Computed values

VMoMnGe (F-43m) by DFT (LDA) (remark: not the ground state) -> density of states within about 0.2 eV of the Fermi energy 0.945 states/eV per atom, average Fermi velocity 2.715 10⁵ m/s, maximum site-projected spin moment 0.011 Bohr magnetons
Ta2PtAl3 (R-3m) by PBEsol+SOC -> density of states within about 0.2 eV of the Fermi energy 0.448 states/eV per atom
La4GeAsTe2 (P2/m), (010) biaxial strain, ε∥ = +1%, ε⊥ = 0 by DFT-PBEsol -> density of states within about 0.2 eV of the Fermi energy 0.343 states/eV per atom, E_strain 2.776 meV atom⁻¹, half-trace of the in-plane stress tensor (compression negative) 1.401 GPa
Cd3N2 (R-3c) by MN15-L -> density of states within about 0.2 eV of the Fermi energy 0.114 states/eV per atom
D1a MoNi4, +1.5% uniaxial strain parallel to [110] by DFT (r2SCAN) -> density of states within about 0.2 eV of the Fermi energy 0.964 states/eV per atom, E_strain 1.564 meV atom⁻¹, uniaxial normal stress (compression negative) 3.219 GPa
PtAg6 (I4/mmm) by AM05 -> density of states within about 0.2 eV of the Fermi energy 0.316 states/eV per atom
V6CrMn (Cmmm), under 5 GPa pressure by DFT (r2SCAN) -> density of states within about 0.2 eV of the Fermi energy 1.177 states/eV per atom
Cd2AuZn3 (R-3m), +2% biaxial strain in the (0001) plane by DFT (r2SCAN) -> density of states within about 0.2 eV of the Fermi energy 0.231 states/eV per atom, half-trace of the in-plane stress tensor (compression negative) 2.354 GPa
Ga5NSb4 (Imm2) by DFT-PBEsol -> density of states within about 0.2 eV of the Fermi energy 0.099 states/eV per atom
Ni2Ag2In5Bi (P3m1) by DFT (LDA) -> density of states within about 0.2 eV of the Fermi energy 0.478 states/eV per atom
NbCo4Al5 (P4/mmm) by DFT-PBEsol -> density of states within about 0.2 eV of the Fermi energy 0.523 states/eV per atom
V6CrRu (Cmmm), under 5 GPa pressure by DFT (r2SCAN) -> density of states within about 0.2 eV of the Fermi energy 1.054 states/eV per atom
Ag5Li3 (P4/mmm), under 6 GPa pressure by WC -> density of states within about 0.2 eV of the Fermi energy 0.325 states/eV per atom
Sr2Pd3CuBi4 (P-4m2) by hybrid DFT (HSE06) -> density of states within about 0.2 eV of the Fermi energy 0.388 states/eV per atom
Pt8Cu (I4/mmm) by hybrid DFT (HSE06) -> density of states within about 0.2 eV of the Fermi energy 0.689 states/eV per atom
In2AlAs2Sb (P-3m1), (0001) biaxial strain, ε∥ = -1.5%, ε⊥ = 0 by hybrid DFT (HSE06) -> density of states within about 0.2 eV of the Fermi energy 0.348 states/eV per atom